Calculated properties

Task: estimate the DFT-HSE06 result for rhombohedral KCN [R3m, #160] (external pressure of 10 GPa).
Answer: calculated bandgap 6.08 eV

Q: What does DFT-HSE06 give for monoclinic Ta₂Re₄Mo [C2/m, #12]?
A: The calculated bandgap is 0.00 eV.

Task: estimate the DFT-HSE06 result for trigonal ZrTiWTe₆ [P3̄1c, #163].
Answer: calculated bandgap 0.00 eV

Q: What does M05-2X give for triclinic K₂In₂IBr₅ [P1, #1]?
A: The calculated bandgap is 3.63 eV.

Task: estimate the OFR2 result for rhombohedral Ta₂GaSe₂ [R3̄m, #166].
Answer: calculated bandgap 0.00 eV

Task: estimate the DFT-PBEsol result for triclinic SrAg₂SiS₃Se [P1, #1].
Answer: calculated bandgap 0.44 eV

Q: What does DFT-r2SCAN give for C11b Ti₂Pd (+1% [001] uniaxial strain)?
A: The calculated bandgap is 0.00 eV.

Task: estimate the DFT-HSE06 result for RaCrS2 [P4/nmm] (+4.5% biaxial strain in the (001) plane, other dimensions held) (remark: doubtful).
Answer: calculated bandgap 0.86 eV

Task: estimate the rev-vdW-DF2 result for rhombohedral Bi₂RuTiO₆ [R3̄m, #166].
Answer: calculated bandgap 0.00 eV

Q: What does DFT-HSE06 give for orthorhombic Rb₂Ag₂TiSe₄ [C222, #21]?
A: The calculated bandgap is 2.24 eV.

Task: estimate the DFT (LDA) result for rhombohedral V₄Cr [R3̄m, #166] (-3% [0001] uniaxial strain).
Answer: calculated bandgap 0.00 eV

Q: What does GLLB-SC give for monoclinic B₂SbAs [Cm, #8] (uniaxially strained by +3% along [100], zero transverse strain)?
A: The calculated bandgap is 0.77 eV.